Calculated properties

* amorphous Mg0.6Al0.4O1.2 on Si: r²SCAN (remark: a learned potential made the glass; this method failed its lab check) gate dielectric density 2.823 g/cm³, ion-clamped dielectric constant of the insulator 2.707
* amorphous Hf0.9Nd0.1O1.95 on 4H-SiC: r²SCAN (remark: a learned potential made the glass) gate dielectric density 8.697 g/cm³, ion-clamped dielectric constant of the insulator 4.081